r2SCAN+U shifted to the HSE06 gap gives ZnCr2TiO6 (space group R3) a zero-frequency electronic refractive index of 2.22, a clamped-ion dielectric permittivity ε(∞) of 4.91, a refractive index n (λ = 589 nm) of 2.29, a static electronic birefringence of 0.057, a birefringence at a wavelength of 589 nm of 0.061 and an Abbe value of 24.
r2SCAN shifted to the HSE06 gap gives CsBa(BH4)3 (space group P21212) a zero-frequency electronic refractive index of 1.61, a clamped-ion dielectric permittivity ε(∞) of 2.58, a refractive index n (λ = 589 nm) of 1.62, a static electronic birefringence of 0.005, a birefringence at a wavelength of 589 nm of 0.005 and an Abbe value of 47.
r2SCAN+rVV10 shifted to the HSE06 gap predicts that C30H32N6NiO4P2S4 (space group P-1) has a zero-frequency electronic refractive index of 1.83, a clamped-ion dielectric permittivity ε(∞) of 3.35, a refractive index n (λ = 589 nm) of 1.91, a static electronic birefringence of 0.338, a birefringence at a wavelength of 589 nm of 0.425 and a direct absorption onset at α = 1 μm⁻¹ of 2.25 eV.
r2SCAN shifted to the HSE06 gap gives FrAlO2 (space group Fd-3m) a zero-frequency electronic refractive index of 1.80, a clamped-ion dielectric permittivity ε(∞) of 3.24, a refractive index n (λ = 589 nm) of 1.82, an Abbe value of 52, a direct absorption onset at α = 1 μm⁻¹ of 6.49 eV and a computed E_onset − Eg of 0.87 eV.
r2SCAN shifted to the HSE06 gap predicts that Tm3CuO6 (space group P-1) has a zero-frequency electronic refractive index of 2.20, a clamped-ion dielectric permittivity ε(∞) of 4.83, a refractive index n (λ = 589 nm) of 2.39, a static electronic birefringence of 0.435, a birefringence at a wavelength of 589 nm of 0.638 and a direct absorption onset at α = 1 μm⁻¹ of 2.47 eV.
r2SCAN+rVV10 shifted to the HSE06 gap predicts that C36H34CoN2O6 (space group P-1) has a zero-frequency electronic refractive index of 1.79, a clamped-ion dielectric permittivity ε(∞) of 3.19, a refractive index n (λ = 589 nm) of 1.86, a static electronic birefringence of 0.302, a birefringence at a wavelength of 589 nm of 0.405 and an Abbe value of 12.
r2SCAN shifted to the HSE06 gap predicts that TlY2F7 (space group Cmmm) has a zero-frequency electronic refractive index of 1.56, a clamped-ion dielectric permittivity ε(∞) of 2.44, a refractive index n (λ = 589 nm) of 1.58, a static electronic birefringence of 0.009, a birefringence at a wavelength of 589 nm of 0.009 and an Abbe value of 55.
r2SCAN+rVV10 shifted to the HSE06 gap gives C10H10Br2CdN2 (space group Pnnm) a zero-frequency electronic refractive index of 1.78, a clamped-ion dielectric permittivity ε(∞) of 3.18, a refractive index n (λ = 589 nm) of 1.83, a static electronic birefringence of 0.241, a birefringence at a wavelength of 589 nm of 0.267 and an Abbe value of 27.
r2SCAN+rVV10 shifted to the HSE06 gap gives GeAsP (space group P1) a zero-frequency electronic refractive index of 3.90, a clamped-ion dielectric permittivity ε(∞) of 15.2, a refractive index n (λ = 589 nm) of 4.62, a static electronic birefringence of 0.249, a birefringence at a wavelength of 589 nm of 0.637 and a direct absorption onset at α = 1 μm⁻¹ of 1.14 eV.
r2SCAN shifted to the HSE06 gap predicts that half-Heusler LiZnAs (space group F-43m) has a zero-frequency electronic refractive index of 3.10, a clamped-ion dielectric permittivity ε(∞) of 9.59, a refractive index n (λ = 589 nm) of 3.55, a direct absorption onset at α = 1 μm⁻¹ of 1.64 eV, a computed E_onset − Eg of 0.04 eV and a direct absorption onset at α = 10 μm⁻¹ of 2.54 eV.
r2SCAN+rVV10 shifted to the HSE06 gap gives Sr4SiAs4 (space group P42/nmc) a zero-frequency electronic refractive index of 2.90, a clamped-ion dielectric permittivity ε(∞) of 8.42, a refractive index n (λ = 589 nm) of 3.45, a static electronic birefringence of 0.064, a birefringence at a wavelength of 589 nm of 0.062 and a direct absorption onset at α = 1 μm⁻¹ of 1.52 eV.
r2SCAN shifted to the HSE06 gap gives double perovskite LiBa2ReO6 (space group Fm-3m) a zero-frequency electronic refractive index of 2.22, a clamped-ion dielectric permittivity ε(∞) of 4.91, a refractive index n (λ = 589 nm) of 2.32, an Abbe value of 15, a direct absorption onset at α = 1 μm⁻¹ of 3.63 eV and a computed E_onset − Eg of 0.39 eV.
r2SCAN shifted to the HSE06 gap predicts that pyrite-type SnN2 has a zero-frequency electronic refractive index of 2.56, a clamped-ion dielectric permittivity ε(∞) of 6.56, a refractive index n (λ = 589 nm) of 2.71, a direct absorption onset at α = 1 μm⁻¹ of 2.64 eV, a computed E_onset − Eg of 0.29 eV and a direct absorption onset at α = 10 μm⁻¹ of 3.19 eV.
r2SCAN+rVV10 shifted to the HSE06 gap predicts that Ba2InO3I (space group P4/nmm) has a zero-frequency electronic refractive index of 2.04, a clamped-ion dielectric permittivity ε(∞) of 4.17, a refractive index n (λ = 589 nm) of 2.11, a static electronic birefringence of 0.028, a birefringence at a wavelength of 589 nm of 0.042 and an Abbe value of 20.
r2SCAN+rVV10 shifted to the HSE06 gap gives InGa2UCl8 (space group P2/m) a zero-frequency electronic refractive index of 2.08, a clamped-ion dielectric permittivity ε(∞) of 4.33, a refractive index n (λ = 589 nm) of 1.98, a static electronic birefringence of 0.168, a birefringence at a wavelength of 589 nm of 0.375 and a direct absorption onset at α = 1 μm⁻¹ of 1.71 eV.
r2SCAN shifted to the HSE06 gap predicts that NaClF2 (space group R-3m) has a zero-frequency electronic refractive index of 1.56, a clamped-ion dielectric permittivity ε(∞) of 2.43, a refractive index n (λ = 589 nm) of 1.58, a static electronic birefringence of 0.491, a birefringence at a wavelength of 589 nm of 0.528 and an Abbe value of 38.
r2SCAN shifted to the HSE06 gap predicts that CaY2PdO6 (space group P21/c) has a zero-frequency electronic refractive index of 2.18, a clamped-ion dielectric permittivity ε(∞) of 4.74, a refractive index n (λ = 589 nm) of 2.26, a static electronic birefringence of 0.040, a birefringence at a wavelength of 589 nm of 0.038 and an Abbe value of 19.
r2SCAN+rVV10 shifted to the HSE06 gap gives Rb2OsBr5Cl (space group I4mm) a zero-frequency electronic refractive index of 2.03, a clamped-ion dielectric permittivity ε(∞) of 4.12, a refractive index n (λ = 589 nm) of 2.21, a static electronic birefringence of 0.067, a birefringence at a wavelength of 589 nm of 0.167 and a direct absorption onset at α = 1 μm⁻¹ of 2.63 eV.
r2SCAN+rVV10 shifted to the HSE06 gap predicts that LaBi3O4I4 (space group Amm2) has a zero-frequency electronic refractive index of 2.51, a clamped-ion dielectric permittivity ε(∞) of 6.29, a refractive index n (λ = 589 nm) of 2.68, a static electronic birefringence of 0.194, a birefringence at a wavelength of 589 nm of 0.246 and a direct absorption onset at α = 1 μm⁻¹ of 2.80 eV.
r2SCAN+rVV10 shifted to the HSE06 gap predicts that NaTlCaCl6 (space group P-31c) has a zero-frequency electronic refractive index of 1.80, a clamped-ion dielectric permittivity ε(∞) of 3.23, a refractive index n (λ = 589 nm) of 1.85, a static electronic birefringence of 0.020, a birefringence at a wavelength of 589 nm of 0.021 and an Abbe value of 21.
r2SCAN+rVV10 shifted to the HSE06 gap predicts that Fr2LaInBr6 (space group Fm-3m) has a zero-frequency electronic refractive index of 1.86, a clamped-ion dielectric permittivity ε(∞) of 3.45, a refractive index n (λ = 589 nm) of 1.93, an Abbe value of 16, a direct absorption onset at α = 1 μm⁻¹ of 3.47 eV and a computed E_onset − Eg of 0.16 eV.
r2SCAN shifted to the HSE06 gap gives FrSrAsO4 (space group P21/m) a zero-frequency electronic refractive index of 1.67, a clamped-ion dielectric permittivity ε(∞) of 2.78, a refractive index n (λ = 589 nm) of 1.69, a static electronic birefringence of 0.026, a birefringence at a wavelength of 589 nm of 0.026 and an Abbe value of 53.
r2SCAN+rVV10 shifted to the HSE06 gap predicts that C14H10N2Se (space group C2/c) has a zero-frequency electronic refractive index of 1.98, a clamped-ion dielectric permittivity ε(∞) of 3.92, a refractive index n (λ = 589 nm) of 2.08, a static electronic birefringence of 0.629, a birefringence at a wavelength of 589 nm of 0.781 and an Abbe value of 11.
r2SCAN+rVV10 shifted to the HSE06 gap predicts that C13H8Cu2N3O4 (space group Cc) has a zero-frequency electronic refractive index of 1.78, a clamped-ion dielectric permittivity ε(∞) of 3.17, a refractive index n (λ = 589 nm) of 1.82, a static electronic birefringence of 0.091, a birefringence at a wavelength of 589 nm of 0.095 and an Abbe value of 24.